Simulation summary

transfer of one hydrogen atom from NH3* to the surface, leaving NH2*, on CoAl(110) (Al/Co-terminated, 6.6 preadsorbed AlCl/nm²), 0.91 nm² surface supercell / rev-vdW-DF2 / TS N···H distance (bond cleavage) 1.38 Å / magnitude of the imaginary frequency at the transition state in the rigid-slab approximation 1069 1/cm / net atomic Bader charges summed over the adsorbate in the transition state -0.35 e / ZPE(TS) − ZPE(reactant state) -0.17 eV